Calculated properties

Compound, Case, Method, Remark, Result
hydroxylated m-HfO2(-111) with terminal and bridging OH coverages of 2.3 and 2.3 nm⁻², "Br atom (bonded to Hf of the surface; accepting an H bond from O) of reacted SiBr4 (split into Br3Si (on Hf and O) and Br (on Hf)), adsorbed at an areal density of 0.76/nm²", r²SCAN ΔSCF on r²SCAN+rVV10 geometries, not checked against measurements; other products may be lower, core-level Br 3d5/2 binding-energy shift (relative to Br bonded to Si in gaseous SiBr4) -3.55 eV; initial-state part of the Br 3d5/2 shift (relative to Br bonded to Si in gaseous SiBr4) -2.34 eV; final-state (screening) part of the Br 3d5/2 shift (relative to Br bonded to Si in gaseous SiBr4) -1.21 eV
amorphous SiO2 with 4.1 OH per nm², "Br atom (in a molecule with no bond to the surface; bonded to Ti; one of 4 alike) of intact adsorbed TiBr4, coverage 0.69 per nm²", HSE06 ΔSCF on r²SCAN+rVV10 geometries, "not checked against measurements; one small patch, and a learned potential made the glass; the surface is metastable, as it has a lower form", core-level Br 3d5/2 binding-energy shift (relative to Br bonded to Ti in gaseous TiBr4) -0.75 eV
"ZrO2(-111) (monoclinic, hydroxylated, bridging OH at 4.5 nm⁻²)", "Br atom (in Br3Zr; bonded to Zr, and to Zr of the surface) of the adsorbed product of the step O-H* + ZrBr4 → O-ZrBr3* + HBr, adsorbed at an areal density of 0.75/nm²", r²SCAN ΔSCF on r²SCAN+rVV10 geometries, not checked against measurements; the product may have lower forms, core-level Br 3d5/2 binding-energy shift (relative to Br bonded to Zr in gaseous ZrBr4) -2.97 eV; initial-state part of the Br 3d5/2 shift (relative to Br bonded to Zr in gaseous ZrBr4) -1.87 eV; final-state (screening) part of the Br 3d5/2 shift (relative to Br bonded to Zr in gaseous ZrBr4) -1.10 eV
clean Ir(111), "Br atom (bonded to Ti) of intact adsorbed TiBr4, adsorbed at an areal density of 0.98/nm²", r²SCAN ΔSCF on r²SCAN+rVV10 geometries, not checked against measurements, "core-level Br 3d5/2 binding-energy shift (relative to Br bonded to Ti in gaseous TiBr4, after adding the adsorbate-free surface's work function) -2.40 eV; initial-state part of the Br 3d5/2 shift (relative to Br bonded to Ti in gaseous TiBr4, after adding the adsorbate-free surface's work function) -0.45 eV; final-state (screening) part of the Br 3d5/2 shift (relative to Br bonded to Ti in gaseous TiBr4, after adding the adsorbate-free surface's work function) -1.95 eV"